First-principles data

compound	system	functional	remark	result
amorphous HfO2 with 6.7 OH per 100 Å² of surface	reaction O-H* + Ru(tmm)(CO)3 → O-Ru(CO)3(tmm·H)* (Ru(tmm)(CO)3 = tricarbonyl(trimethylenemethane)ruthenium) at a full inhibitor layer of butylphosphonic acid (bound by BuPO3H2 + OH* → PC4H10O3* + H2O; 3.3 per nm²), less one molecule per cell,, 1.19 nm² surface unit cell	rev-vdW-DF2//r²SCAN+rVV10	not checked against measurements; from a constrained structure, not a true saddle; one patch of a glass that a learned potential made; the true top may be higher	transition-state energy relative to the separated reactants 0.42 eV; reaction barrier from the adsorbed state 1.18 eV; ΔE_TS = E_TS(with inhibitor) − E_TS(without inhibitor), best site on each surface -0.11 eV
amorphous Al2O3 with 7.2 OH per 100 Å² of surface	reaction O-[C3H9Si]* + MoO2Cl2 → O-MoOCl2(O[C3H9Si])* at a full inhibitor layer of hexamethyldisilazane (bound by SiMe3(NHSiMe3) + H* → SiC3H9* + SiC3H11N; 2.7 per nm²), 1.11 nm² surface unit cell	HSE06-D3(BJ)//r²SCAN+rVV10	not checked against measurements; one patch of a glass that a learned potential made; the slab has a lower form	transition-state energy relative to the separated reactants 0.81 eV; reaction barrier from the adsorbed state 1.50 eV; reaction energy to the adsorbed products, relative to the separated reactants -0.59 eV
clean W(110) surface	reaction Hf(OiPr)4 → C12H27HfO4* + H* (by C-H scission; Hf(OiPr)4 = tetraisopropoxohafnium) at a full inhibitor layer of acetic acid (bound by AcOH → C2H3O2* + ½ H2; 7.4 per nm²), 1.48 nm² surface unit cell	r²SCAN+rVV10	not checked against measurements; from a constrained structure, not a true saddle; the inhibitors move aside, over an unknown barrier	transition-state energy relative to the separated reactants 3.34 eV; reaction barrier from the adsorbed state 4.24 eV; ΔE_TS = E_TS(with inhibitor) − E_TS(without inhibitor), best site on each surface 6.70 eV
bare Ru(0001)	reaction Ru(tmm)(CO)3 → C7H5O3Ru* + H* (by C-H scission; Ru(tmm)(CO)3 = tricarbonyl(trimethylenemethane)ruthenium) at a full inhibitor layer of benzenethiol (bound by PhSH → C6H5* + S* + ½ H2; 1.9 per nm²), 1.57 nm² cell	r²SCAN+rVV10	not checked against measurements; the inhibitors move aside, over an unknown barrier	transition-state energy relative to the separated reactants 1.04 eV; reaction barrier from the adsorbed state 1.68 eV; ΔE_TS = E_TS(with inhibitor) − E_TS(without inhibitor), best site on each surface 4.67 eV; reaction energy to the adsorbed products, relative to the separated reactants 0.67 eV
methylated a-SiO2 representing SiOCH, with surface densities of 2.8 nm⁻² for Si-CH3 and 1.4 nm⁻² for OH	reaction [C5H15N2Si]* + Ru(tmm)(CO)3 → [C5H15N2Si]Ru(tmm)(CO)2* + CO (Ru(tmm)(CO)3 = tricarbonyl(trimethylenemethane)ruthenium) at a full inhibitor layer of tris(dimethylamino)(methyl)silane (bound by SiMe(NMe2)3 + H* → SiC5H15N2* + C2H7N; 0.7 per nm²), 1.45 nm² surface unit cell	r²SCAN+rVV10	not checked against measurements; an unconfirmed saddle; one patch of a glass that a learned potential made; the slab may have a lower form	transition-state energy relative to the separated reactants 1.46 eV; reaction barrier from the adsorbed state 2.02 eV
amorphous Si3N4 with 4.3 NH2 and 4.3 NH per 100 Å² of surface	reaction N-H* + HfCp2Cl2 → N-Hf(C5H5)2Cl* + HCl (HfCp2Cl2 = dichlorobis(cyclopentadienyl)hafnium), 1.16 nm² surface unit cell	r²SCAN+rVV10	this method missed its lab check on barriers; its edge-sharing tetrahedra may be unusually reactive; one patch of a glass that a learned potential made; the slab has a lower form	transition-state energy relative to the separated reactants -0.01 eV
amorphous HfSiO4	reaction Si-O + H2O → Si-OH + H-O of one molecule with one Si-O bond, lowest found in a search over such bonds	r²SCAN on r²SCAN+rVV10 geometries	barely checked against measurements; a learned potential made the glass; probably about 0.2 eV too low, to judge by coupled cluster on molecules; the search is unsure in glasses with a metal; the attacked bond doesn't fully break	transition state energy E_TS (referenced to the free gas and pristine glass) -0.19 eV
clean TiN(100) surface	reaction Mo(PhEt)2 → Mo(PhEt)* + PhEt* (Mo(PhEt)2 = bis(ethylbenzene)molybdenum) at a full inhibitor layer of bis(dimethylamino)dimethylsilane (bound by SiMe2(NMe2)2 → SiC4H12N* + C2H6N*; 1.1 per nm²), less one molecule per cell,, 1.78 nm² surface unit cell	optB88-vdW//r²SCAN+rVV10	not checked against measurements; a structure isn't fully relaxed; from a constrained structure, not a true saddle	transition-state energy relative to the separated reactants -1.33 eV; ΔE_TS = E_TS(with inhibitor) − E_TS(without inhibitor), best site on each surface -1.17 eV
bare Mo(110)	reaction C5H14NSi* + H2O → SiMe3(NMe2) + OH* at a full inhibitor layer of (dimethylamino)trimethylsilane (bound by SiMe3(NMe2) → SiC5H14N* + ½ H2; 2.0 per nm²), 1.54 nm² cell	rev-vdW-DF2//r²SCAN+rVV10	r2SCAN+rVV10 missed its lab check on layers' densities and losses	transition-state energy relative to the separated reactants 0.24 eV; reaction energy to the adsorbed products, relative to the separated reactants -0.65 eV; reaction energy from the separated reactants to the separated products 0.39 eV; reaction energy from the separated reactants to the separated products, with the surface annealed -0.11 eV; reaction energy for desorption of the gaseous product 1.04 eV
clean Cu(111) surface	reaction HfCp(NMe2)3 → Hf(C5H5)(NMe2)2* + NMe2* (HfCp(NMe2)3 = (cyclopentadienyl)tris(dimethylamido)hafnium) at a full inhibitor layer of pivalic acid (bound by tBuCOOH → C5H9O2* + ½ H2; 3.4 per nm²), 1.48 nm² surface unit cell	optB88-vdW//r²SCAN+rVV10	not checked against measurements; a structure isn't fully relaxed; from a constrained structure, not a true saddle; the inhibitors move aside, over an unknown barrier	transition-state energy relative to the separated reactants 2.85 eV; reaction barrier from the adsorbed state 3.69 eV; ΔE_TS = E_TS(with inhibitor) − E_TS(without inhibitor), best site on each surface 3.25 eV
Si4O5N2 (amorphous)	reaction Si-O + HF → Si-F + H-O of one molecule with one Si-O bond, at one Si–O–Si linkage of 125°, 1.64 Å breaking bond selected for a low-energy saddle point, target Si bonded to 3 O and 1 N, leaving O to 2 Si	r²SCAN on r²SCAN+rVV10 geometries	barely checked against measurements; a learned potential made the glass; probably about 0.2 eV too low, to judge by coupled cluster on molecules; the attacked bond doesn't fully break	transition state energy E_TS (referenced to the free gas and pristine glass) 0.41 eV; reaction barrier measured from the molecule's most stable state beside the bond 0.57 eV